With PBE, we obtain for Ge3Si (P-4m2) (-1.5% uniaxial strain along [100]) (remark: without LO-TO splitting) a highest phonon wavenumber at q = 0 (without LO–TO splitting) of 389 cm^-1.
Calculations on Y3Si2F (P-4m2) with PBE yield a DOS near E_F (about ±0.2 eV) of 0.756 states/eV per atom.
Calculations on LiPSe2 (Cc) with PET-OMAD-S+D3(BJ) (machine-learned potential) yield a Hill-averaged shear modulus G_H of 25.16 GPa, a polycrystalline Young's modulus (Hill) of 61.43 GPa, a Γ-point frequency of the computational cell's topmost phonon branch of 385.1 cm^-1, a Poisson's ratio from the Hill-averaged bulk and shear moduli of 0.221, a longitudinal wave velocity of the polycrystalline aggregate of 3.972 km s⁻¹ and a v_t (polycrystal) of 2.378 km s⁻¹.
Calculations on TiZrHfN3 (P-3m1) (0% unlike-species pairs, P-3m1 ordering) with PET-OMAD-S (machine-learned potential) yield a heat of formation of -1.93 eV per atom.
With LDA, we obtain for a sheet of PbTiPBr a DOS near E_F (about ±0.2 eV) of 0.859 states/eV per atom and a maximum atom-resolved spin moment of 0.001 μB.
With PBEsol, we obtain for PbSnGe2 (P-4m2) a mean atomic volume of 29.9 Å^3/atom.
With PBE+D3(BJ), we obtain for SnCl4 (P2/c) (remark: doubtful) a m_h* (harmonic average over directions) of 2.006 m₀.
With RPBE, we obtain for Bi2ZnCa2 (Ibam) a DOS near E_F (about ±0.2 eV) of 0.098 states/eV per atom.